a single H adatom on bare InP(110) by transition-state theory on r²SCAN+rVV10 (remark: this method missed its lab check on barriers) => k_hop per path along the easiest direction (T = 25 °C) 2.7e-08 s⁻¹, k_hop per path along the easiest direction (T = 100 °C) 0.00042 s⁻¹, k_hop per path along the easiest direction (T = 250 °C) 26 s⁻¹, k_hop per path along the easiest direction (T = 400 °C) 12000 s⁻¹
single Mg adatom on the Zr(0001) surface by transition-state theory on RPBE with PBEsol's prefactor (remark: the same calculation in r2SCAN+rVV10 missed its lab check on barriers; the program warned about an electronic state; the slab's magnetism may be an artefact; only a scale, as the barrier is under 3 kT) => k_hop per path along the easiest direction (T = 25 °C) 1.5e+11 s⁻¹, k_hop per path along the easiest direction (T = 100 °C) 2.7e+11 s⁻¹, k_hop per path along the easiest direction (T = 250 °C) 5.2e+11 s⁻¹, k_hop per path along the easiest direction (T = 400 °C) 7.6e+11 s⁻¹
a single Au adatom on Cu(100) under 1.5% of biaxial compression by transition-state theory on PBEsol with r²SCAN+rVV10's prefactor (remark: not checked against measurements) => k_hop per path along the easiest direction (T = 25 °C) 300 s⁻¹, k_hop per path along the easiest direction (T = 100 °C) 28000 s⁻¹, k_hop per path along the easiest direction (T = 250 °C) 5e+06 s⁻¹, k_hop per path along the easiest direction (T = 400 °C) 8.8e+07 s⁻¹
single Al adatom on Al(111) at −1.5% biaxial strain by transition-state theory on PBEsol with r²SCAN+rVV10's prefactor (remark: not checked against measurements; only a scale, as the barrier is under 3 kT) => k_hop per path along the easiest direction (T = 25 °C) 1.2e+12 s⁻¹, k_hop per path along the easiest direction (T = 100 °C) 1.5e+12 s⁻¹, k_hop per path along the easiest direction (T = 250 °C) 1.8e+12 s⁻¹, k_hop per path along the easiest direction (T = 400 °C) 2.1e+12 s⁻¹
single Pt adatom on graphene under 1.5% of biaxial tension by transition-state theory on PBEsol with r²SCAN+rVV10's prefactor (remark: the same calculation in r2SCAN+rVV10 missed its lab check on barriers; only a scale, as the barrier is under 3 kT) => k_hop per path along the easiest direction (T = 400 °C) 1.4e+11 s⁻¹
a single Re adatom on bare RuAl(110) by transition-state theory on r²SCAN+rVV10 with rev-vdW-DF2's prefactor (remark: this method missed its lab check on barriers; the slab's magnetism may be an artefact) => k_hop per path along the easiest direction (T = 25 °C) 7.2e-14 s⁻¹, k_hop per path along the easiest direction (T = 100 °C) 9.7e-09 s⁻¹, k_hop per path along the easiest direction (T = 250 °C) 0.0068 s⁻¹, k_hop per path along the easiest direction (T = 400 °C) 12 s⁻¹
a single Co adatom on Mo(110) with Bi in a quarter of its top layer by transition-state theory on r²SCAN+rVV10 (remark: not checked against measurements; a lower site may have been missed; the adatom is metastable, as it's lower once it enters or rearranges the surface; functionals disagree on its spin; the added element's arrangement is assumed) => k_hop per path along the easiest direction (T = 25 °C) 0.00084 s⁻¹, k_hop per path along the easiest direction (T = 100 °C) 1.2 s⁻¹, k_hop per path along the easiest direction (T = 250 °C) 5100 s⁻¹, k_hop per path along the easiest direction (T = 400 °C) 520000 s⁻¹
single Sn adatom on the Ir(111) surface by transition-state theory on PBEsol with r²SCAN+rVV10's prefactor (remark: the same calculation in r2SCAN+rVV10 missed its lab check on barriers; only a scale, as the barrier is under 3 kT) => k_hop per path along the easiest direction (T = 250 °C) 9.6e+10 s⁻¹, k_hop per path along the easiest direction (T = 400 °C) 1.8e+11 s⁻¹
single platinum adatom on Pt(111) under a 1.5% biaxial tensile strain by transition-state theory on PBEsol (remark: not checked against measurements) => k_hop per path along the easiest direction (T = 25 °C) 2e+06 s⁻¹, k_hop per path along the easiest direction (T = 100 °C) 3.3e+07 s⁻¹, k_hop per path along the easiest direction (T = 250 °C) 8e+08 s⁻¹, k_hop per path along the easiest direction (T = 400 °C) 4.7e+09 s⁻¹
single Al adatom on bare rutile TiO2(110) by transition-state theory on PBEsol with r²SCAN+rVV10's prefactor (remark: the same calculation in r2SCAN+rVV10 missed its lab check on barriers; the adatom is metastable, as it's lower once it enters or rearranges the surface; depends on the slab's thickness) => k_hop per path along the easiest direction (T = 25 °C) 240 s⁻¹, k_hop per path along the easiest direction (T = 100 °C) 51000 s⁻¹, k_hop per path along the easiest direction (T = 250 °C) 2.4e+07 s⁻¹, k_hop per path along the easiest direction (T = 400 °C) 7.1e+08 s⁻¹
a single In adatom on monolayer 1T-ZrS2 by transition-state theory on rev-vdW-DF2 with r²SCAN+rVV10's prefactor (remark: the same calculation in r2SCAN+rVV10 missed its lab check on barriers) => k_hop per path along the easiest direction (T = 25 °C) 2.2e+10 s⁻¹, k_hop per path along the easiest direction (T = 100 °C) 4.9e+10 s⁻¹
single Y adatom on the Pd(100) surface by transition-state theory on RPBE with PBEsol's prefactor (remark: the same calculation in r2SCAN+rVV10 missed its lab check on barriers; the program warned about an electronic state; the slab's magnetism may be an artefact) => k_hop per path along the easiest direction (T = 25 °C) 15 s⁻¹, k_hop per path along the easiest direction (T = 100 °C) 2700 s⁻¹, k_hop per path along the easiest direction (T = 250 °C) 960000 s⁻¹, k_hop per path along the easiest direction (T = 400 °C) 2.5e+07 s⁻¹